DFT results

Bi<sub>2</sub>HgZnSr<sub>2</sub>Na<sub>2</sub> (P-4m2, no. 115), 2/2 superlattice | DFT (r2SCAN) | electron effective mass: 0.21 m_e
Al<sub>2</sub>ScLaO<sub>6</sub> (P4/mmm, no. 123), 1/1 superlattice | DFT (r2SCAN) | electron effective mass: 0.83 m_e
Na<sub>2</sub>K<sub>2</sub>PoTe (P4mm, no. 99), 1/1 superlattice | DFT-PBEsol | electron effective mass: 0.18 m_e
Ca2MgH6 (P-3m1) | LMBJ | electron effective mass: 0.63 m_e